Computed values

Crystal; Space group; System; Functional; Remark; Result
MoAl12; Im-3; -; AM05; -; near-Fermi-level density of states (DOS, window half-width ≈ 0.4 eV) 0.342 states/eV per atom
Zr3O; P6322; H(O), 1 in 6; r2SCAN+rVV10; -; near-Fermi-level density of states (DOS, window half-width ≈ 0.4 eV) 0.663 states/eV per atom
Ga3Al2N2Sb2P; Cm; -; r2SCAN; -; "near-Fermi-level density of states (DOS, window half-width ≈ 0.4 eV) 0.142 states/eV per atom; Ga3Al2N2P3–Ga3Al2N2Sb3 mixing energy (Cm endmembers as reference) 44.87 meV per atom"
Fe2AgS3; Cmce; Zn substituting for Ag, 1 in 4; HSE06; -; near-Fermi-level density of states (DOS, window half-width ≈ 0.4 eV) 0.279 states/eV per atom
HfCuGeSi; P4/nmm; -; BEEF-vdW; -; near-Fermi-level density of states (DOS, window half-width ≈ 0.4 eV) 0.351 states/eV per atom
Zr2Si; I4/mcm; Sb(Si), 1 in 8; r2SCAN; -; near-Fermi-level density of states (DOS, window half-width ≈ 0.4 eV) 0.494 states/eV per atom
Ir2AuZn4; Cmmm; Ga(Zn) (11-fold site), 1 in 16; HSE06; -; near-Fermi-level density of states (DOS, window half-width ≈ 0.4 eV) 0.203 states/eV per atom
Ca3InO; Pm-3m; -; N12; -; near-Fermi-level density of states (DOS, window half-width ≈ 0.4 eV) 0.529 states/eV per atom
PtPbAsO6; P312; -; HSE06; -; near-Fermi-level density of states (DOS, window half-width ≈ 0.4 eV) 0.229 states/eV per atom
HfZrTaS6; P3m1; Cr(Ta), 1 in 4; HSE06; -; "near-Fermi-level density of states (DOS, window half-width ≈ 0.4 eV) 0.165 states/eV per atom; spin polarization near the Fermi level 6.61 %; highest spin magnetic moment among all atomic sites 3.007 μB"
ScMo2Al4; I4/mmm; -; AM05; -; near-Fermi-level density of states (DOS, window half-width ≈ 0.4 eV) 0.495 states/eV per atom
CoPtNi2Al4; P4mm; -; LDA; -; "near-Fermi-level density of states (DOS, window half-width ≈ 0.4 eV) 0.468 states/eV per atom; spin polarization near the Fermi level 2.37 %; highest spin magnetic moment among all atomic sites 0.266 μB"
Ag12Zn3Ga; P4/mmm; neutral C(i), 32-atom cell; r2SCAN; doubtful; near-Fermi-level density of states (DOS, window half-width ≈ 0.4 eV) 0.252 states/eV per atom
PdIn; C2/m; neutral V(In) (next to 5 In and 6 Pd), 30-atom cell; HSEsol; -; near-Fermi-level density of states (DOS, window half-width ≈ 0.4 eV) 0.329 states/eV per atom
La2AgAl7; P4mm; Zn(Al) (site 4 of 5), 1 in 28; HSE06; -; near-Fermi-level density of states (DOS, window half-width ≈ 0.4 eV) 0.250 states/eV per atom
La6Pd13Zn4; Im-3m; -; PBEsol; -; near-Fermi-level density of states (DOS, window half-width ≈ 0.4 eV) 0.383 states/eV per atom
SrGaBi; Pnma; -; PBEsol; -; "near-Fermi-level density of states (DOS, window half-width ≈ 0.4 eV) 0.198 states/eV per atom; Voigt–Reuss–Hill shear modulus 14.96 GPa; aggregate Young's modulus Y (VRH) 39.02 GPa; Hill-averaged Poisson ratio 0.304; isotropic aggregate VP 2.862 km/s; vt (polycrystal) 1.519 km/s"
Sr3Bi2O; Cmcm; -; r2SCAN; -; near-Fermi-level density of states (DOS, window half-width ≈ 0.4 eV) 0.178 states/eV per atom
Ta3MoAsP3; Amm2; vanadium at the molybdenum position, 16.7% V; HSE06; -; near-Fermi-level density of states (DOS, window half-width ≈ 0.4 eV) 0.260 states/eV per atom
Nb5Au2; I4/mmm; neutral V(Au), 35-atom cell; HSE06; -; near-Fermi-level density of states (DOS, window half-width ≈ 0.4 eV) 0.744 states/eV per atom
Cr2CoGe; F-43m; Sn(Ge), 1 in 8; r2SCAN; doubtful; "near-Fermi-level density of states (DOS, window half-width ≈ 0.4 eV) 0.478 states/eV per atom; spin polarization near the Fermi level 84.63 %; total magnetic moment per cell 8.268 μB; highest spin magnetic moment among all atomic sites 2.919 μB"
Cr3Si; Pm-3n; Sn substituting for Cr, 1 in 24; PBEsol; -; near-Fermi-level density of states (DOS, window half-width ≈ 0.4 eV) 0.739 states/eV per atom
ZrPd2Si2; I4/mmm; neutral N(i), 25-atom cell; SCAN; -; near-Fermi-level density of states (DOS, window half-width ≈ 0.4 eV) 0.417 states/eV per atom
Sc4Ru3Pd; P4/mmm; -; PBEsol; -; near-Fermi-level density of states (DOS, window half-width ≈ 0.4 eV) 0.589 states/eV per atom
Cu6Zn6In; C2/m; neutral V(Cu) (site 2 of 2), 26-atom cell; r2SCAN; -; near-Fermi-level density of states (DOS, window half-width ≈ 0.4 eV) 0.247 states/eV per atom
Mo3Ni2N; P4132; neutral Ni vacancy, 24-atom cell; PBEsol; doubtful: the average over energy may be far from the value at the Fermi level itself, and can even change the other way; near-Fermi-level density of states (DOS, window half-width ≈ 0.4 eV) 0.669 states/eV per atom
Ca2LaAlN; P2/m; Fe substituting for Al, 1 in 6; HSE06; doubtful: the cell isn't fully relaxed; "near-Fermi-level density of states (DOS, window half-width ≈ 0.4 eV) 0.524 states/eV per atom; spin polarization near the Fermi level 11.24 %; total magnetic moment per cell 2.65 μB; highest spin magnetic moment among all atomic sites 3.236 μB"
CaZn; Cmcm; neutral H(i), 24-atom cell; LDA; -; near-Fermi-level density of states (DOS, window half-width ≈ 0.4 eV) 0.741 states/eV per atom
Sr2Pt3GaSi4; P-4m2; neutral V(Si) (site 3 of 3), 30-atom cell; PBEsol; -; near-Fermi-level density of states (DOS, window half-width ≈ 0.4 eV) 0.423 states/eV per atom
NbPt12Al3; P4/mmm; -; v2-sregTM; -; near-Fermi-level density of states (DOS, window half-width ≈ 0.4 eV) 0.460 states/eV per atom
BaCoSi2; Pmmn; Ca(Ba), 1 in 8; PBEsol; -; near-Fermi-level density of states (DOS, window half-width ≈ 0.4 eV) 0.542 states/eV per atom
ordered ZrSe0.5Te1.5; P-3m1; -; r2SCAN+SOC; -; near-Fermi-level density of states (DOS, window half-width ≈ 0.4 eV) 0.227 states/eV per atom